## reaction MoCp2Cl2* → Mo(cyclo[CCHCHCHCH])CpCl2* + H* on Mo(110) precovered with 9.1 NH per nm², 1.75 nm² cell
harmonic transition-state theory on RPBE//rev-vdW-DF2 results
remark: the layer has a lower arrangement that the search missed; the layer rearranges into a higher form than its reference, and a lower one may exist; the barrier may be too low, as DFT didn't follow the whole path; any barrier to entering the layer is left out; may be too fast, as any rise to the separated fragments isn't counted
log₁₀ of the reaction probability per gas-surface collision at 300 °C, without blocking by the layer: -21.4

## HCHO(ads) → CH<sub>2</sub>(ads) + O(ads) on Ir(111) at a PF<sub>3</sub> precoverage of 2.9 nm⁻², 1.03 nm² cell
harmonic transition-state theory on RPBE//rev-vdW-DF2 results
remark: any barrier to entering the layer is left out
log₁₀ of the reaction probability per gas-surface collision at 300 °C, without blocking by the layer: -12.0

## reaction Co(CH<sub>2</sub>CHCH<sub>2</sub>)(CO)<sub>3</sub>* → Co(CO)<sub>3</sub>* + CH<sub>2</sub>CHCH<sub>2</sub>* on the Co/Si termination of CoSi(100) precovered by N(CH<sub>3</sub>)<sub>2</sub> at 2.6 per nm², 1.56 nm² cell
harmonic transition-state theory on r2SCAN+rVV10//rev-vdW-DF2 results
remark: the same calculation in rev-vdW-DF2 missed its lab check on clean surfaces' barriers; the path may rise further; only an estimate, as no saddle converged; the slab's lower magnetic state isn't used; may be too fast, as any rise to the separated fragments isn't counted; further bonds break past the saddle
log₁₀ of the reaction probability per gas-surface collision at 300 °C, without blocking by the layer: 0.0

## reaction RuH<sub>2</sub>(PF<sub>3</sub>)<sub>4</sub>* → RuH(PF<sub>3</sub>)<sub>4</sub>* + H* on Al-terminated RuAl(100) precovered with 4.3 C<sub>2</sub>H<sub>5</sub> per nm², 1.61 nm² cell
harmonic transition-state theory on RPBE//rev-vdW-DF2 results
remark: the program warned about an electronic state; may be too fast, as any rise to the separated fragments isn't counted
log₁₀ of the reaction probability per gas-surface collision at 300 °C, without blocking by the layer: -34.4

## reaction Ni(tmeda)Cl2* → Ni(tmeda)Cl* + Cl* on Al/Ni-terminated NiAl(110) precovered with 3.0 CH3CH(CH2)CH3 per nm², 1.64 nm² cell, tmeda: tetramethylethylenediamine
harmonic transition-state theory on r2SCAN+rVV10//rev-vdW-DF2 results
remark: the same calculation in rev-vdW-DF2 missed its lab check on clean surfaces' barriers; the barrier may be far too high, as the path may not begin at the reactant's lowest pose; any barrier to entering the layer is left out; may be too fast, as any rise to the separated fragments isn't counted; may be bound too weakly, as this method favours another spin
log₁₀ of the reaction probability per gas-surface collision at 300 °C, without blocking by the layer: 0.0

## N<sub>2</sub>H<sub>4</sub>(ads) → NH<sub>2</sub>NH(ads) + H(ads) on Ru(10-15) at a C<sub>2</sub>H<sub>5</sub> precoverage of 5.9 nm⁻², 1.35 nm² cell
harmonic transition-state theory on r2SCAN+rVV10//rev-vdW-DF2 results
remark: the same calculation in rev-vdW-DF2 missed its lab check on clean surfaces' barriers; the layer has a lower arrangement that the search missed; the barrier may be too high, as the path starts above the reactants' lowest state; the search may have missed a lower arrangement of the layer; any barrier to entering the layer is left out
log₁₀ of the reaction probability per gas-surface collision at 300 °C, without blocking by the layer: -0.2

## reaction Cu(iPr-amd)* → Cu(CH3CH(CH2)NC(CH3)NCH(CH3)CH3)* + H* on Al-terminated θ-CuAl2(001) precovered with 16.4 H per nm², 1.83 nm² cell, iPr-amd: N,N'-diisopropylacetamidinate
harmonic transition-state theory on optB88-vdW//rev-vdW-DF2 results
remark: the same calculation in rev-vdW-DF2 missed its lab check on clean surfaces' barriers; the surface itself rearranges; the layer rearranges into a higher form than its reference, and a lower one may exist; may include a further rebuilding of the surface; any barrier to entering the layer is left out; may be too fast, as any rise to the separated fragments isn't counted
log₁₀ of the reaction probability per gas-surface collision at 300 °C, without blocking by the layer: 0.0

## dissociation of SiHCl<sub>3</sub>* into SiHCl<sub>2</sub>* and Cl* on the Si-terminated (112) surface of tetragonal MoSi<sub>2</sub> precovered with 16.9 Si/nm², 1.24 nm² cell
harmonic transition-state theory on rev-vdW-DF2 results
remark: this method missed its lab check on clean surfaces' barriers; the layer has a lower arrangement that the search missed; the surface itself rearranges; counts from the reactant's rearranged layer; the top may be too high, as its layer is in a higher form than the reactant's
reactive sticking coefficient at 300 °C (log10): -5.2

## the reaction Rh(acac)3* → Rh(acac)2* + acac* on Rh(211) precovered with 5.6 NH per nm², 1.78 nm² cell, acac: acetylacetonate
harmonic transition-state theory on RPBE//rev-vdW-DF2 results
remark: any barrier to entering the layer is left out; DFT didn't follow the whole path; may be too fast, as any rise to the separated fragments isn't counted
log₁₀ of the reaction probability per gas-surface collision at 300 °C, without blocking by the layer: -34.0

## reaction Ni(iPr-dad)2* → Ni(CH3CH(CH3)NCHCHNC(CH3)CH3)(iPr-dad)* + H* on Ni/Si-terminated NiSi(111) precovered with 0.6 iPr-dad per nm², 1.54 nm² cell, iPr-dad: 1,4-diisopropyl-1,4-diazabutadiene
harmonic transition-state theory on r2SCAN+rVV10//rev-vdW-DF2 results
remark: the same calculation in rev-vdW-DF2 missed its lab check on clean surfaces' barriers; any barrier to entering the layer is left out; may be too fast, as any rise to the separated fragments isn't counted
log₁₀ of the reaction probability per gas-surface collision at 300 °C, without blocking by the layer: -1.2

## reaction SiH4* → SiH3* + H* on Si-terminated C54-TiSi2(111) precovered with 3.9 (Cp) per nm², 1.82 nm² cell
harmonic transition-state theory on RPBE//rev-vdW-DF2 results
remark: the layer has a lower arrangement that the search missed; the saddle has no imaginary mode on a rigid slab; the barrier may be too low, as DFT didn't follow the whole path
log₁₀ of the reaction probability per gas-surface collision at 300 °C, without blocking by the layer: -19.0

## cleavage of SiH<sub>3</sub>N(CH<sub>3</sub>)<sub>2</sub>* into SiH<sub>2</sub>N(CH<sub>3</sub>)<sub>2</sub>* + H* on a CoSi<sub>2</sub>(111) slab terminated by Si and pre-covered by 1.3 diisopropylacetamidinate per nm², 1.49 nm² cell, iPr-amd: N,N'-diisopropylacetamidinate
harmonic transition-state theory on RPBE//rev-vdW-DF2 results
remark: any barrier to entering the layer is left out; may be too fast, as any rise to the separated fragments isn't counted
log₁₀ of the reaction probability per gas-surface collision at 300 °C, without blocking by the layer: -25.6